Compound & Space group & Case & experiment & Method & Remark & Result \\
\hline
Al$_2$GaPAs$_2$ & Imm2 & (010)-oriented surface, 12.0 Å thick film & - & DFT (PBE) & - & ionization potential 5.26 eV \\
BiSbSe3 & R3m & sheet, 3 layers & - & r2SCAN+rVV10 & doubtful & electron affinity 4.95 eV \\
VTaNb$_4$C$_2$N$_4$ & Cm & - & - & DFT (PBEsol) & - & volume 10.5 Å³/atom \\
KScSTe & R3m & neutral K vacancy, 28-atom cell, from the pure elements & - & DFT (PBE) & - & formation energy 1.79 eV \\
CoTi & Pm-3m & (110) surface, 4.2 Å film & - & DFT (PBE) & doubtful: it includes the strain energy of another functional's geometry & surface energy 1.80 J/m2 \\
SnGeSi4N8 & Pm & - & - & DFT (PBE) & - & lattice constant a 7.889 Å; lattice constant b 3.039 Å; lattice constant c 7.966 Å \\
ordered In$_{0.5}$Ga$_{0.5}$Se & P6$_3$mc & 2D slab, 3-layer stack & - & PBE+D3(BJ) & - & mean distance to the nearest neighbour 2.572 Å; height between the outermost atoms 21.54 Å; mean spacing of the layers 8.204 Å \\
L12 Pd3Fe & Pm-3m & - & - & DFT-LDA & doubtful & mean Fermi velocity 2.645 10⁵ m/s \\
GeSi3 & R3 & Ga substituting for Ge (site 2 of 3), 1 in 6 & - & DFT (PBEsol) & - & substitution energy 0.50 eV \\
ordered Cd$_{0.5}$Hg$_{0.5}$S & Pmn2$_1$ & (110)-oriented surface, 14.6 Å thick film & - & PBE+D3(BJ) & doubtful: it includes the strain energy of another functional's geometry & surface energy 0.40 J/m2 \\
ordered Mg$_{0.25}$Cd$_{0.5}$Zn$_{0.25}$S & P3m1 & antimony substituting for zinc, 1/4 substitution & - & MACE-MPA-0 (machine-learned potential) & - & substitution energy 2.21 eV \\
rutile-type silicon dioxide & - & (110)-oriented surface, 5.9 Å thick film & SiO2 (amorphous): ionisation energy = 9.4 eV & HSE06@PBE & - & ionization potential 9.50 eV \\
ordered Li$_3$Cd$_{0.5}$Zn$_{0.5}$ & R$\bar{3}$m & copper substituting for lithium (next to 1 Cd, 10 Li and 3 Zn), 1/24 substitution & - & DFT (PBEsol) & - & lattice constant a 4.517 Å; lattice constant c 22.21 Å; mean distance from the doped site to its 14 nearest neighbours 2.859 Å; change in volume per atom -2.530 % \\
Ru$_2$NbTi & P4/mmm & - & - & DFT (PBEsol) & - & lattice constant a 3.056 Å; lattice constant c 6.310 Å; density 9.661 g/cm³; mean distance to the nearest neighbour 2.651 Å; shortest distance between two atoms 2.625 Å \\
CoNiSi & F-43m & (110) surface, 3.8 Å film & - & DFT (PBE) & - & magnetic moment 0.44 μB/atom \\
Co3NiGeSi3 & R3 & - & - & DFT (PBEsol) & - & lattice constant a 6.271 Å; lattice constant c 7.755 Å \\
cubic SrTiO3 & Pm-3m & neutral Sr vacancy, 40-atom cell & - & optB88-vdW & doubtful & net spin moment of the cell 0.102 μB; largest spin moment on one atom 0.005 μB \\
orthorhombic NiGe & Pnma & (010) surface, 6.9 Å film & - & DFT (PBEsol) & - & mean distance to the nearest neighbour 2.317 Å; distance between the film's outermost nuclei 5.153 Å; shortest distance between two atoms 2.304 Å \\
Tl$_3$ClBr$_2$ & P$\bar{6}$m2 & neutral hydrogen at an interstitial site, biaxial ε$_∥$ = -2.4%, (0001) plane in the ordered lattice's basis, cell size 24 atoms & - & AM05 & doubtful: the moment doesn't fit the electron count, so bands are partly filled on this k-mesh & calculated widest gap near the Fermi level 1.831 eV; calculated gap between filled and empty levels 0.000 eV \\
Ga$_6$TeSe$_5$ & Cm & 2D slab, 2-layer stack & - & HSE06@PBE & - & calculated smallest direct gap 2.159 eV \\
ZnCuAgPt & Pmm2 & (110)-oriented surface, 6.7 Å thick film & - & r2SCAN meta-GGA & doubtful: the k-mesh, or the interpolation on it, may be too coarse & work function 4.85 eV \\
AlInO3 & P63/mmc & - & - & DFT (PBEsol) & - & volume 10.9 Å³/atom \\
InCuSSe & Cc & (010)-oriented surface, 12.1 Å thick film & - & revPBE+D3(BJ) & - & ionization potential 4.85 eV \\
Ga4AlP5 & I-4m2 & (100) surface, 3.9 Å film & - & RPBE & - & electron affinity 3.41 eV \\
ordered SrZr$_{0.5}$Ti$_{0.5}$O$_3$ & I4/m & (100)-oriented surface, 11.2 Å thick film & - & RPBE & - & ionization potential 6.03 eV \\
cuprite-type silver(I) oxide & - & (111)-oriented surface, 8.1 Å thick film & - & PBE+D3(BJ) & - & ionization potential 5.12 eV \\
Sn$_2$VNbO$_8$ & Immm & - & - & r2SCAN meta-GGA & - & mean distance from Nb to its 6 nearest neighbours 1.991 Å \\
Li$_2$F & P$\bar{3}$m1 & (11$\bar{2}$0)-oriented surface, 4.3 Å thick film & - & DFT (PBE) & - & calculated band gap 0.00 eV \\
PdHf$_2$ & I4/mmm & (110)-oriented surface, 4.6 Å thick film & - & DFT (PBE) & doubtful: it includes the strain energy of another functional's geometry & surface energy 1.85 J/m2 \\
ordered LiCl$_{0.5}$Br$_{0.5}$ & P4/mmm & (110)-oriented surface, 5.3 Å thick film & - & HSE06@PBE & - & calculated band gap 6.46 eV \\
zirconium nitride fluoride & P2$_1$/c & (001)-oriented surface, 5.3 Å thick film & - & DFT (PBEsol) & - & surface energy 2.09 J/m2 \\
TiSi2-type titanium digermanide & - & (010)-oriented surface, 8.5 Å thick film & - & DFT (PBEsol) & - & work function 4.49 eV \\